{"formula": "Ca2IrAgC", "sg": "P4/mmm", "case": "Vac_Ir^{0}, supercell of 30 atoms", "xc": "DFT-LDA", "DOS near EF (about ±0.4 eV) [states/eV per atom]": 0.395}
{"formula": "Sc6ZnSb2", "sg": "P-62m", "xc": "N12-SX", "DOS near EF (about ±0.4 eV) [states/eV per atom]": 0.772}
{"formula": "Cr4ZnC2P", "sg": "P-6m2", "xc": "r²SCAN", "DOS near EF (about ±0.4 eV) [states/eV per atom]": 0.845}
{"formula": "NbTi5C6", "sg": "P2/m", "case": "neutral C vacancy (site 2 of 4), 24-atom cell", "xc": "r²SCAN", "DOS near EF (about ±0.4 eV) [states/eV per atom]": 0.250}
{"formula": "ordered Hf0.5Ti0.5Zn", "sg": "Fm-3m", "case": "Au_Zn, site fraction 1/16", "xc": "GGA-PBEsol", "DOS near EF (about ±0.4 eV) [states/eV per atom]": 0.688}
{"formula": "AsP", "sg": "R-3m", "case": "S_P, site fraction 1/26", "xc": "rMS-RPBEl", "DOS near EF (about ±0.4 eV) [states/eV per atom]": 0.176}
{"formula": "Zr2PbO2", "sg": "I4/mmm", "xc": "r²SCAN", "DOS near EF (about ±0.4 eV) [states/eV per atom]": 0.425}
{"formula": "LaTa6Sn6", "sg": "P6/mmm", "case": "Vac_Sn^{0} (site 3 of 3), supercell of 26 atoms", "xc": "r2SCAN+SOC", "DOS near EF (about ±0.4 eV) [states/eV per atom]": 0.422}
{"formula": "Y5Ge3", "sg": "P63/mcm", "case": "Ag_Ge, site fraction 1/12", "xc": "HSE", "DOS near EF (about ±0.4 eV) [states/eV per atom]": 0.500}
{"formula": "MgNiSn2", "sg": "Cmmm", "case": "Pd substituting for Ni, 1 in 9", "xc": "r²SCAN", "DOS near EF (about ±0.4 eV) [states/eV per atom]": 0.338}
{"formula": "TiCu7Al5", "sg": "C2", "xc": "HISS", "DOS near EF (about ±0.4 eV) [states/eV per atom]": 0.234}
{"formula": "Y2Pd5Ag", "sg": "I4/mmm", "case": "Y_Ag^{0}, supercell of 32 atoms", "xc": "r²SCAN", "DOS near EF (about ±0.4 eV) [states/eV per atom]": 0.277}
{"formula": "Hf5BN4", "sg": "I4/m", "xc": "HSE", "DOS near EF (about ±0.4 eV) [states/eV per atom]": 0.204}
{"formula": "Ti2Rh", "sg": "I4/mmm", "case": "Au_Ti, site fraction 1/18", "xc": "GGA-PBEsol", "DOS near EF (about ±0.4 eV) [states/eV per atom]": 0.795}
{"formula": "Y4ScSiTe5", "sg": "C2/m", "xc": "r2SCAN+SOC", "DOS near EF (about ±0.4 eV) [states/eV per atom]": 0.255}
{"formula": "Sn4Ge3Si5", "sg": "Pmm2", "case": "Ge_Sn^{0} (site 2 of 4), supercell of 24 atoms", "xc": "HSE", "DOS near EF (about ±0.4 eV) [states/eV per atom]": 0.033}